DFT results

A neutral antimony vacancy defect (4-fold site) in CaNiSb2 in P4/nmm, #129 (32-atom cell) was studied in GGA-PBEsol, where its density of states within about 0.4 eV of the Fermi level equals 0.616 states/eV per atom. Within r²SCAN, V8Al4CN3 in P-3m1, #164 is found to have a density of states within about 0.4 eV of the Fermi level of 0.640 states/eV per atom. Ni substituting for Au (10-fold site) in MgAu5As in P4/mmm (1 in 20) was studied in HISS, where its density of states within about 0.4 eV of the Fermi level equals 0.288 states/eV per atom. Within r²SCAN, Zr2CuS4 in I41/amd, #141 is found to have a density of states within about 0.4 eV of the Fermi level of 0.378 states/eV per atom. Within HSE12s, a neutral Pt vacancy (4-fold site) in Ba2Pt3PdGe4 in P-4m2 (30-atom cell) is found to have a density of states within about 0.4 eV of the Fermi level of 0.455 states/eV per atom. Within r²SCAN, Ba6PdN in C2/m, #12 is found to have a density of states within about 0.4 eV of the Fermi level of 0.955 states/eV per atom. Within HSE, a neutral Pt vacancy (site 2 of 4) in MoPt9In2 in P4/mmm (24-atom cell) is found to have a density of states within about 0.4 eV of the Fermi level of 0.431 states/eV per atom. NbPd14Ag in P4/mmm, #123 was studied in vdW-DF2, where its density of states within about 0.4 eV of the Fermi level equals 1.058 states/eV per atom. Within r²SCAN, platinum incorporated on the rhodium sublattice in CaRh2P2 in I4/mmm, #139 (1 in 10) is found to have a density of states within about 0.4 eV of the Fermi level of 0.491 states/eV per atom. Within GGA-PBEsol, Ag3As2O8 in P-1, #2 is found to have a density of states within about 0.4 eV of the Fermi level of 0.325 states/eV per atom. A neutral Ti vacancy (site 4 of 5) in Ti12PtIn3 in P4/mmm (32-atom cell) was studied in r²SCAN, where its density of states within about 0.4 eV of the Fermi level equals 1.303 states/eV per atom. Iridium incorporated on the rhodium sublattice in V6RhPt in Pm-3, #200 (1 in 4) was studied in AM05, where its density of states within about 0.4 eV of the Fermi level equals 1.121 states/eV per atom. A neutral Ni vacancy (site 4 of 4) in Hf2Ni9Al in P4/mmm (48-atom cell) was studied in GGA-PBEsol, where its density of states within about 0.4 eV of the Fermi level equals 0.727 states/eV per atom. La3In3Ga in P-1, #2 was studied in r²SCAN, where its density of states within about 0.4 eV of the Fermi level equals 0.773 states/eV per atom. NaIn3 in Pm-3m, #221 was studied in DFT-LDA (remark: doubtful), where its density of states within about 0.4 eV of the Fermi level equals 0.399 states/eV per atom. Within HSE, germanium incorporated on the cobalt sublattice in CaF2-type CoSi2 (1 in 8) is found to have a density of states within about 0.4 eV of the Fermi level of 0.157 states/eV per atom. A neutral ruthenium-on-aluminum antisite in Ti3Ru4Al in Pmmm, #47 (32-atom cell) was studied in BEEF-vdW (remark: doubtful: the average over energy may be far from the value at the Fermi level itself, and can even change the other way), where its density of states within about 0.4 eV of the Fermi level equals 0.405 states/eV per atom. Scandium incorporated on the platinum sublattice in Pt2Al3 in P-3m1, #164 (1 in 18) was studied in r²SCAN, where its density of states within about 0.4 eV of the Fermi level equals 0.214 states/eV per atom. Within TM, a neutral niobium vacancy defect (site 1 of 2) in a sheet of SnTiNb2S8 (36-atom cell) is found to have a density of states within about 0.4 eV of the Fermi level of 0.234 states/eV per atom. Within r²SCAN, ZrTa3C4 in C2/m, #12 is found to have a density of states within about 0.4 eV of the Fermi level of 0.285 states/eV per atom. A neutral gallium vacancy defect (site 1 of 7) in Mg3Ga13 in Amm2, #38 (32-atom cell) was studied in MS-B86bl, where its density of states within about 0.4 eV of the Fermi level equals 0.381 states/eV per atom. Within SOGGA11, S substituting for Te in Hf3Te2 in I4/mmm (5.56% S) is found to have a density of states within about 0.4 eV of the Fermi level of 0.546 states/eV per atom. A neutral Zn-on-Ni antisite in NiZnAs in P4/nmm (24-atom cell) was studied in GGA-PBEsol, where its density of states within about 0.4 eV of the Fermi level equals 0.369 states/eV per atom. Within HSE, SrAuZnSi2 in I-4m2, #119 is found to have a density of states within about 0.4 eV of the Fermi level of 0.189 states/eV per atom. Within GGA-PBEsol, a neutral tungsten-on-vanadium antisite in V2WSi6 in C222, #21 (36-atom cell) is found to have a density of states within about 0.4 eV of the Fermi level of 0.386 states/eV per atom. Within SG4, Hf2Zr2CN in Cmmm is found to have a density of states within about 0.4 eV of the Fermi level of 0.539 states/eV per atom. NiAg3Al in Cm, #8 was studied in WC, where its density of states within about 0.4 eV of the Fermi level equals 0.717 states/eV per atom. Na substituting for Ba in Ba2Nb5O9 in P4/mmm (1 in 4) was studied in HSE, where its density of states within about 0.4 eV of the Fermi level equals 0.112 states/eV per atom. Within mBEEF, TiPtAl5 in P4/mmm, #123 is found to have a density of states within about 0.4 eV of the Fermi level of 0.441 states/eV per atom. A neutral In vacancy (site 1 of 3) in In5Al in Cmmm (36-atom cell) was studied in optPBE-vdW, where its density of states within about 0.4 eV of the Fermi level equals 0.476 states/eV per atom. Hg substituting for Zn in ZnSn2 in Fm-3m (1 in 8) was studied in GGA-PBEsol (remark: doubtful), where its density of states within about 0.4 eV of the Fermi level equals 0.343 states/eV per atom. Within r²SCAN, indium incorporated on the manganese sublattice in L21 MnFe2Si (1 in 8) (remark: doubtful) is found to have a density of states within about 0.4 eV of the Fermi level of 0.519 states/eV per atom, a spin polarisation near the Fermi level of 58.49 %, a net spin moment of the cell of 20 μB and a largest spin moment on one atom of 2.995 μB.